Simulation summary

Calculations on Zr2TiS3Cl3 (space group Pmmn, #59) (wavelength: 633, thickness: 10) with r2SCAN+rVV10 yield a redness a* of 20, a yellowness b* of -2, a chroma C* of 20, a share of sunlight that a flat surface absorbs of 63 %, a transmittance of daylight through a film 10 nm thick of 82 % and a width of the hyperbolic range of photon energy of 1.72 eV.
Calculations on CaN4 (space group Pnma) (wavelength: 532, thickness: 10) with GGA-PBEsol yield a redness a* of -6, a yellowness b* of 26, a chroma C* of 27, a share of sunlight that a flat surface absorbs of 40 %, a transmittance of daylight through a film 10 nm thick of 78 % and a width of the hyperbolic range of photon energy of 0.20 eV.
Calculations on Li4Bi3 (space group Immm, #71) (wavelength: 633, thickness: 10) with r²SCAN yield a redness a* of 1, a yellowness b* of -1, a chroma C* of 1, a share of sunlight that a flat surface absorbs of 33 %, a transmittance of daylight through a film 10 nm thick of 39 % and a width of the hyperbolic range of photon energy of 1.63 eV.
With r2SCAN+rVV10, we obtain for K6ScHf2Te6Cl3 (space group P-31m, #162) (wavelength: 555, thickness: 200) a redness a* of 0.00, a yellowness b* of 12, a chroma C* of 12, a share of sunlight that a flat surface absorbs of 77 %, a transmittance of daylight through a film 200 nm thick of 3 % and a width of the hyperbolic range of photon energy of 0.60 eV.
With r²SCAN, we obtain for Na4Li2GeSbS2 (space group I4/mmm, #139) (wavelength: 633, thickness: 10) a redness a* of -2, a yellowness b* of 12, a chroma C* of 12, a share of sunlight that a flat surface absorbs of 46 %, a transmittance of daylight through a film 10 nm thick of 80 % and a width of the hyperbolic range of photon energy of 2.56 eV.
Calculations on Ti2Nb2W3Si4N13 (space group P3m1, #156) (wavelength: 555, thickness: 200) with GGA-PBEsol yield a redness a* of 5, a yellowness b* of -10, a chroma C* of 11, a share of sunlight that a flat surface absorbs of 53 %, a transmittance of daylight through a film 200 nm thick of 2 % and a width of the hyperbolic range of photon energy of 0.51 eV.
Calculations on Cu11Zn3GeS15 (space group Cm) (wavelength: 555, thickness: 200) with r²SCAN yield a redness a* of 16, a yellowness b* of -11, a chroma C* of 19, a share of sunlight that a flat surface absorbs of 49 %, a transmittance of daylight through a film 200 nm thick of 9 % and a width of the hyperbolic range of photon energy of 0.00 eV.
Calculations on Sr2LaO3 (space group I4/mmm, #139) (wavelength: 633, thickness: 10) with GGA-PBEsol yield a redness a* of 22, a yellowness b* of -4, a chroma C* of 22, a share of sunlight that a flat surface absorbs of 53 %, a transmittance of daylight through a film 10 nm thick of 90 % and a width of the hyperbolic range of photon energy of 0.00 eV.